First-principles data

Crystal  Method  Internuclear separation of the reacting Y–Cl bond in the first reactant [Å]  Mayer's bond order for the reacting yttrium-chlorine bond in the first-listed reactant  Hirshfeld partial charge on the Y atom of the first reactant [e]  Si–Si distance of the second reactant's reacting bond [Å]  Mayer bond order of the reacting Si–Si bond in the second reactant  Partial atomic charge (Hirshfeld) on the reacting silicon of the second reactant [e]
YCl₃ + Si₂Cl₆ → Y(SiCl₃)Cl₂ + SiCl₄ (silylation, gas phase)  ωB97X-D3(BJ)  2.43  1.02  0.87  2.31  0.90  0.24